At the LAK on r2SCAN geometries level, an O atom (bonded to 3 In and 1 Zn; 3.27 Å from the defect) at interstitial H (charge -1; as H on metal; nearest metals Zn at 1.6 Å, In at 1.8 Å, In at 3.4 Å, In at 3.4 Å and Zn at 3.4 Å) in amorphous InGaZnO<sub>4</sub> cooled from the melt at 3 K/ps (remark: such values missed their lab check; a learned potential made the glass; usually not the lowest form at this charge; includes a lasting rearrangement of the glass) shows a NQCC C_Q for ¹⁷O of 1.90 MHz.